DFT results

BaGe3 (P6_3/mmc), relaxed using the r2SCAN functional / LAK / ballistic conductance per area (across the (0001) plane): 0.666 ×10¹⁵ S/m² / ballistic conductance per area (across the (10-10) plane): 0.181 ×10¹⁵ S/m² / ballistic conductance per area (across the (11-20) plane): 0.187 ×10¹⁵ S/m² / ballistic conductance per area (across the (10-11) plane): 0.552 ×10¹⁵ S/m²
ε-dititanium nitride (P4_2/mnm), relaxed using the r2SCAN functional / LAK / ballistic conductance per area (across the (001) plane): 0.822 ×10¹⁵ S/m² / ballistic conductance per area (across the (100) plane): 0.426 ×10¹⁵ S/m² / ballistic conductance per area (across the (110) plane): 0.422 ×10¹⁵ S/m² / ballistic conductance per area (across the (101) plane): 0.744 ×10¹⁵ S/m² / ballistic conductance per area (across the (111) plane): 0.695 ×10¹⁵ S/m²
InAuLu (P-62m), relaxed using the r2SCAN functional / DFT (PBEsol) / ballistic conductance per area (across the (0001) plane): 0.500 ×10¹⁵ S/m² / ballistic conductance per area (across the (10-10) plane): 0.156 ×10¹⁵ S/m² / ballistic conductance per area (across the (11-20) plane): 0.152 ×10¹⁵ S/m² / ballistic conductance per area (across the (10-11) plane): 0.459 ×10¹⁵ S/m²
Nb2CAs MAX phase, relaxed using the r2SCAN functional / LAK / ballistic conductance per area (across the (0001) plane): 0.643 ×10¹⁵ S/m² / ballistic conductance per area (across the (10-10) plane): 0.550 ×10¹⁵ S/m² / ballistic conductance per area (across the (11-20) plane): 0.551 ×10¹⁵ S/m² / ballistic conductance per area (across the (10-11) plane): 0.560 ×10¹⁵ S/m²
C15 LuRh2 (Fd-3m), r2SCAN structure / LAK / ballistic conductance per area (across the (001) plane): 0.501 ×10¹⁵ S/m² / ballistic conductance per area (across the (110) plane): 0.504 ×10¹⁵ S/m² / ballistic conductance per area (across the (111) plane): 0.489 ×10¹⁵ S/m²
LaOs2Si2 (I4/mmm) / DFT (PBEsol) (remark: not checked against measurements) / ballistic conductance per area (across the (001) plane): 0.689 ×10¹⁵ S/m² / ballistic conductance per area (across the (100) plane): 0.431 ×10¹⁵ S/m² / ballistic conductance per area (across the (110) plane): 0.438 ×10¹⁵ S/m² / ballistic conductance per area (across the (101) plane): 0.486 ×10¹⁵ S/m² / ballistic conductance per area (across the (111) plane): 0.448 ×10¹⁵ S/m² / ballistic conductance per area (mean over all planes): 0.533 ×10¹⁵ S/m²
Pd2YGe (Pnma), r2SCAN-relaxed structure, c < b < a / DFT (PBEsol) / ballistic conductance per area (across the (001) plane): 0.185 ×10¹⁵ S/m² / ballistic conductance per area (across the (100) plane): 0.230 ×10¹⁵ S/m² / ballistic conductance per area (across the (010) plane): 0.304 ×10¹⁵ S/m² / ballistic conductance per area (across the (110) plane): 0.259 ×10¹⁵ S/m² / ballistic conductance per area (across the (101) plane): 0.207 ×10¹⁵ S/m² / ballistic conductance per area (across the (011) plane): 0.232 ×10¹⁵ S/m²
Li2BaSi (Pmmn), r2SCAN structure, axes a < c < b / r2SCAN meta-GGA (remark: its Fermi surface is small, so slight doping could change this greatly) / ballistic conductance per area (across the (111) plane): 0.0383 ×10¹⁵ S/m²
Ni2LaSi2 (I4/mmm), relaxed using the r2SCAN functional / LAK / ballistic conductance per area (across the (001) plane): 0.627 ×10¹⁵ S/m² / ballistic conductance per area (across the (100) plane): 0.623 ×10¹⁵ S/m² / ballistic conductance per area (across the (110) plane): 0.591 ×10¹⁵ S/m² / ballistic conductance per area (across the (101) plane): 0.663 ×10¹⁵ S/m² / ballistic conductance per area (across the (111) plane): 0.621 ×10¹⁵ S/m²
H-phase AlTi2N / r2SCAN meta-GGA (remark: not checked against measurements) / ballistic conductance per area (across the (0001) plane): 0.477 ×10¹⁵ S/m² / ballistic conductance per area (across the (10-10) plane): 0.524 ×10¹⁵ S/m² / ballistic conductance per area (across the (11-20) plane): 0.526 ×10¹⁵ S/m² / ballistic conductance per area (across the (10-11) plane): 0.538 ×10¹⁵ S/m² / ballistic conductance per area (mean over all planes): 0.544 ×10¹⁵ S/m²
NiHfP (Pnma), at the r2SCAN equilibrium geometry, lattice constants ordered b < a < c / LAK / ballistic conductance per area (across the (111) plane): 0.341 ×10¹⁵ S/m²
Pt2CuIn (P4/mmm) / LAK (remark: not checked against measurements) / ballistic conductance per area (across the (001) plane): 0.585 ×10¹⁵ S/m² / ballistic conductance per area (across the (100) plane): 0.445 ×10¹⁵ S/m² / ballistic conductance per area (across the (110) plane): 0.452 ×10¹⁵ S/m² / ballistic conductance per area (across the (101) plane): 0.544 ×10¹⁵ S/m² / ballistic conductance per area (across the (111) plane): 0.521 ×10¹⁵ S/m² / ballistic conductance per area (mean over all planes): 0.506 ×10¹⁵ S/m²
rock-salt tin monoarsenide (Fm-3m) / HSE06 hybrid DFT (remark: not checked against measurements) / ballistic conductance per area (across the (001) plane): 0.693 ×10¹⁵ S/m² / ballistic conductance per area (across the (110) plane): 0.794 ×10¹⁵ S/m² / ballistic conductance per area (across the (111) plane): 0.840 ×10¹⁵ S/m² / ballistic conductance per area (mean over all planes): 0.781 ×10¹⁵ S/m²
AlPd2 (Pnma), at the r2SCAN equilibrium geometry, lattice constants ordered b < a < c / LAK / ballistic conductance per area (across the (001) plane): 0.647 ×10¹⁵ S/m² / ballistic conductance per area (across the (100) plane): 0.481 ×10¹⁵ S/m² / ballistic conductance per area (across the (010) plane): 0.622 ×10¹⁵ S/m² / ballistic conductance per area (across the (110) plane): 0.581 ×10¹⁵ S/m² / ballistic conductance per area (across the (101) plane): 0.525 ×10¹⁵ S/m² / ballistic conductance per area (across the (011) plane): 0.664 ×10¹⁵ S/m²
B20 cobalt monosilicide, relaxed using the r2SCAN functional / r2SCAN meta-GGA / ballistic conductance per area (across the (001) plane): 0.0652 ×10¹⁵ S/m² / ballistic conductance per area (across the (110) plane): 0.0656 ×10¹⁵ S/m² / ballistic conductance per area (across the (111) plane): 0.0670 ×10¹⁵ S/m²
InTi2C (P6_3/mmc) / LAK (remark: not checked against measurements) / ballistic conductance per area (across the (0001) plane): 0.138 ×10¹⁵ S/m² / ballistic conductance per area (across the (10-10) plane): 0.471 ×10¹⁵ S/m² / ballistic conductance per area (across the (11-20) plane): 0.442 ×10¹⁵ S/m² / ballistic conductance per area (across the (10-11) plane): 0.466 ×10¹⁵ S/m² / ballistic conductance per area (mean over all planes): 0.383 ×10¹⁵ S/m²
Cu3Au-type InPt3, relaxed using the r2SCAN functional / HSE06 hybrid DFT / ballistic conductance per area (across the (001) plane): 0.735 ×10¹⁵ S/m² / ballistic conductance per area (across the (110) plane): 0.731 ×10¹⁵ S/m² / ballistic conductance per area (across the (111) plane): 0.746 ×10¹⁵ S/m²
shandite-type In2Rh3S2, relaxed using the r2SCAN functional / HSE06 hybrid DFT / ballistic conductance per area (across the (0001) plane): 0.335 ×10¹⁵ S/m² / ballistic conductance per area (across the (10-10) plane): 0.355 ×10¹⁵ S/m² / ballistic conductance per area (across the (11-20) plane): 0.356 ×10¹⁵ S/m² / ballistic conductance per area (across the (10-11) plane): 0.366 ×10¹⁵ S/m²
NiHf2 (I4/mcm), relaxed using the r2SCAN functional / r2SCAN+SOC / ballistic conductance per area (across the (001) plane): 0.218 ×10¹⁵ S/m² / ballistic conductance per area (across the (100) plane): 0.183 ×10¹⁵ S/m² / ballistic conductance per area (across the (110) plane): 0.172 ×10¹⁵ S/m² / ballistic conductance per area (across the (101) plane): 0.209 ×10¹⁵ S/m² / ballistic conductance per area (across the (111) plane): 0.200 ×10¹⁵ S/m²
CuHf2Sb3 (P-4m2), relaxed using the r2SCAN functional / HSE06 hybrid DFT / ballistic conductance per area (across the (001) plane): 0.182 ×10¹⁵ S/m² / ballistic conductance per area (across the (100) plane): 0.434 ×10¹⁵ S/m² / ballistic conductance per area (across the (110) plane): 0.400 ×10¹⁵ S/m² / ballistic conductance per area (across the (101) plane): 0.402 ×10¹⁵ S/m² / ballistic conductance per area (across the (111) plane): 0.386 ×10¹⁵ S/m²
Ni12Lu2P7 (P-6), relaxed using the r2SCAN functional / r2SCAN meta-GGA / ballistic conductance per area (across the (0001) plane): 0.419 ×10¹⁵ S/m² / ballistic conductance per area (across the (10-10) plane): 0.164 ×10¹⁵ S/m² / ballistic conductance per area (across the (11-20) plane): 0.165 ×10¹⁵ S/m² / ballistic conductance per area (across the (10-11) plane): 0.387 ×10¹⁵ S/m²
hcp zinc metal, relaxed using the r2SCAN functional / DFT (PBEsol) / ballistic conductance per area (across the (0001) plane): 0.852 ×10¹⁵ S/m² / ballistic conductance per area (across the (10-10) plane): 0.735 ×10¹⁵ S/m² / ballistic conductance per area (across the (11-20) plane): 0.787 ×10¹⁵ S/m² / ballistic conductance per area (across the (10-11) plane): 0.792 ×10¹⁵ S/m²
Ga2PdLu (Cmcm), relaxed using the r2SCAN functional, a the shortest axis and b the longest / HSE06 hybrid DFT / ballistic conductance per area (across the (001) plane): 0.477 ×10¹⁵ S/m² / ballistic conductance per area (across the (100) plane): 0.528 ×10¹⁵ S/m² / ballistic conductance per area (across the (010) plane): 0.443 ×10¹⁵ S/m² / ballistic conductance per area (across the (110) plane): 0.513 ×10¹⁵ S/m² / ballistic conductance per area (across the (101) plane): 0.523 ×10¹⁵ S/m² / ballistic conductance per area (across the (011) plane): 0.490 ×10¹⁵ S/m²
δ-Ni3Nb, relaxed using the r2SCAN functional, a the shortest axis and b the longest / DFT (PBEsol) / ballistic conductance per area (across the (001) plane): 0.377 ×10¹⁵ S/m² / ballistic conductance per area (across the (100) plane): 0.620 ×10¹⁵ S/m² / ballistic conductance per area (across the (010) plane): 0.671 ×10¹⁵ S/m² / ballistic conductance per area (across the (110) plane): 0.616 ×10¹⁵ S/m² / ballistic conductance per area (across the (101) plane): 0.550 ×10¹⁵ S/m² / ballistic conductance per area (across the (011) plane): 0.547 ×10¹⁵ S/m²